First-principles data

When Cs2LiNaS2 (space group P-4m2) is calculated with DFT (r2SCAN) (remark: doubtful), the conduction-band effective mass is 0.73 mₑ.
We ran DFT (r2SCAN) on GeBi2S4 (space group R-3m) and found that its conduction-band effective mass is 0.24 mₑ.
When Au4GaHf4In3 (space group P-43m) is calculated with DFT (r2SCAN), the conduction-band effective mass is 0.37 mₑ.
When In2GaAlSb4 (space group Pm) is calculated with TASK, the conduction-band effective mass is 0.06 mₑ.
We ran r2SCAN+D4 on CdSSe5Zn5 (space group Pm) and found that its conduction-band effective mass is 0.13 mₑ.
We ran DFT-LDA on magnesium antimonate (MgSb2O6) (space group C2/m) and found that its conduction-band effective mass is 0.24 mₑ.
When AuLiScTl (space group F-43m) is calculated with mBJ (remark: doubtful: the gap is so narrow that the bands may be inverted), the conduction-band effective mass is 0.68 mₑ.
When Sr2ZnO2I2 (space group C2/m) is calculated with HLE16, the conduction-band effective mass is 0.47 mₑ.
We ran DFT (r2SCAN) on AsCa3F3 (space group P21/m) and found that its conduction-band effective mass is 0.51 mₑ.
When Hg3Zn3S4Te2 (space group Cm) is calculated with r2SCAN+D3(BJ), the conduction-band effective mass is 0.08 mₑ.
When Br2ClInTl (space group P1) is calculated with DFT (r2SCAN), the conduction-band effective mass is 0.41 mₑ.
We ran DFT (r2SCAN) on Al3As4In2Sb (space group R3m) and found that its conduction-band effective mass is 0.08 mₑ.
We ran DFT-LDA on Ag2SiTe3 (space group Cmc21) and found that its conduction-band effective mass is 0.08 mₑ.
When Ca2CdO6S (space group R-3) is calculated with DFT (PBEsol), the conduction-band effective mass is 0.51 mₑ.
When CdMgO2 (space group R3m) is calculated with WC, the conduction-band effective mass is 0.18 mₑ.
We ran PBEsol+U on AlGaSSe2TeZn (space group P1) and found that its conduction-band effective mass is 0.19 mₑ.
We ran DFT (PBEsol) on AlGaN3Sc (space group Imm2) and found that its conduction-band effective mass is 0.48 mₑ.
We ran DFT (PBEsol) on Rb2Na2ThO4 (space group C2/m) and found that its conduction-band effective mass is 0.51 mₑ.
We ran r2SCAN+D3(BJ)-ATM on NaAgNb6O16 (space group C2) and found that its conduction-band effective mass is 1.55 mₑ.
When BiGaO6W (space group P312) is calculated with r2SCAN+D3(BJ), the conduction-band effective mass is 0.73 mₑ.
When H6LaNaOs (space group F-43m) is calculated with PBEsol+D3(BJ), the conduction-band effective mass is 0.71 mₑ.
We ran DFT (PBEsol) on CsS2Sc (space group R-3m) and found that its conduction-band effective mass is 0.50 mₑ.
We ran DFT-LDA on Cd2Pb2Se5Zn (space group R3m) and found that its conduction-band effective mass is 0.50 mₑ.
We ran GLLB-SC on MgCd3As8 (space group C222) and found that its conduction-band effective mass is 0.24 mₑ.
We ran DFT-LDA on O5P2Rb2S (space group Imm2) and found that its conduction-band effective mass is 0.55 mₑ.
We ran DFT (PBEsol) on Ag2MgSiTe4 (space group I-42m) and found that its conduction-band effective mass is 0.09 mₑ.
When AlIn6N7 (space group I-4m2) is calculated with DFT (r2SCAN) (remark: doubtful: the gap is so narrow that the bands may be inverted), the conduction-band effective mass is 0.04 mₑ.
We ran DFT (PBEsol) on Cl4F2Rb2Si (space group C2/m) and found that its conduction-band effective mass is 0.61 mₑ.
When Ce3O8Sn (space group Pm-3m) is calculated with DFT (r2SCAN), the conduction-band effective mass is 0.45 mₑ.
When Sc2In3Ga3N8 (space group P3m1) is calculated with DFT (PBEsol), the conduction-band effective mass is 0.16 mₑ.
We ran DFT (r2SCAN) on As2CaGeO8 (space group C2/m) and found that its conduction-band effective mass is 0.45 mₑ.
We ran AM05 on Bi2Na3SbTe6 (space group C2/m) and found that its conduction-band effective mass is 0.14 mₑ.